Formula, Case, Method, Remark, Transition level above valence band of amorphous In2O3 (+2/+1) [eV], Transition level above valence band of amorphous In2O3 (+2/0) [eV]
near-interface oxygen vacancy in a-HfO2/a-In2O3, "d_int = 5.4 Å (in a-HfO2, from interface #1)", TASK, one site in one model; one charge is only metastable; a nearby site is lower; a lower state of another sort isn't counted; a lower structure may be missing; the same calculation in HSE06 missed its lab check, 3.36, 3.15